Simulation summary

free-standing (100) slab of antipolar orthorhombic (Pbca) Hf₀.₅Zr₀.₅O₂ with 6 cation layers, 10.0 x 5.2 x 5.1 Å reference cell for hkl, interleaved Hf and Zr planes, top and bottom surfaces each with 2 H₂O adsorbed per 27 Å² cell | r2SCAN+rVV10 (remark: not checked against measurements) | spacing between cation layers 1 and 2 (counted from the surface, mean of both faces) 2.311 Å | spacing between cation layers 2 and 3 (counted from the surface, mean of both faces) 2.697 Å | spacing between cation layers 3 and 4 (counted from the surface, mean of both faces) 2.315 Å
gas-phase reaction WO(NMe2)4 → W(O)H(NMe2)3 + MeN=CH2 | ωB97M(2)//PBE0-D3(BJ) (remark: not checked against measurements) | reaction enthalpy at 298 K 123.6 kJ/mol
boron incorporated at one Si lattice site 3.1 Å beneath the Si-terminated (111) surface of TiSi₂ (C54), boron atom shifts off its nominal site on relaxing, crystal axes a < b < c | RPBE on rescaled rev-vdW-DF2 geometries (remark: the same calculation in rev-vdW-DF2 missed its lab check on pure metals; the clean surface is partly reconstructed) | substitution energy (B taken from gaseous BH3 minus 3/2 H2, Si returned to solid Si) 0.63 eV | segregation energy (from the like site 4.4 Å deep, negative if this site is favored) 0.07 eV
gaseous RhBr, name: rhodium monobromide | binary-encounter-Bethe (BEB) theory on Hartree-Fock orbitals with an ωB97M-V threshold (remark: not checked against measurements; its ionization threshold is unsure; Hartree-Fock's electronic state may differ from DFT's) | total electron-impact ionization cross section at 70 eV 10.3 Å² | total electron-impact ionization cross section at 100 eV 9.79 Å² | total electron-impact ionization cross section at 200 eV 7.66 Å² | total electron-impact ionization cross section at 500 eV 4.49 Å² | total electron-impact ionization cross section at 1000 eV 2.72 Å²
NiAl (Pm-3m), (6 -1 1) surface, unreconstructed, vicinal to Al-ended (100), second lowest-energy edge termination in PBEsol at midway chemical potentials, whose least coordinated atom is Al with 6 neighbours, stoichiometric | LDA on rescaled PBEsol geometries (remark: not checked against measurements) | work function 4.11 eV
interstitial oxygen in amorphous indium gallium zinc oxide (In:Ga:Zn = 3:2:1), at a site where it rests at charge 0 as a peroxide ion, with O bonded to In at 2.35 Å, In at 2.38 Å, In at 2.44 Å, and O bonded to In at 2.13 Å, In at 2.17 Å, In at 2.43 Å, Fermi level at the conduction band minimum, against ½O2 | HISS (remark: a learned potential made the glass; not checked against measurements, and a related check on crystals missed; a single hole may be bound too weakly; one site in one model) | formation energy (charge -1) -0.50 eV
amorphous In-Zn oxide (In:Zn = 1:5), In atom (neighbours O at 2.06, 2.15, 2.17, 2.19 and 2.29 Å; nearest metal Zn at 3.02 Å; 5.62 Å from the defect) at an O vacancy (charge +1; the missing O was bonded to 1 In and 3 Zn; nearest metals Zn at 1.7 Å, Zn at 2.3 Å, Zn at 2.4 Å, In at 2.6 Å and Zn at 3.3 Å) | LAK on r2SCAN geometries (remark: a learned potential made the glass; this form is never the stable one in HSE06) | net s spin on the atom (in its PAW sphere) 0.003 electrons | net p spin on the atom (in its PAW sphere) 0.002 electrons | net d spin on the atom (in its PAW sphere) 0.000 electrons
gas-phase reaction Ge(acac)2 + H2O → Ge(OH)(acac) + Hacac, acac: acetylacetonato | r2SCAN-D4//ωB97M-V (remark: not checked against measurements; the barrier from the reactants' complex may be much higher) | activation enthalpy at 298 K (one step, from separated reactants) 22.3 kJ/mol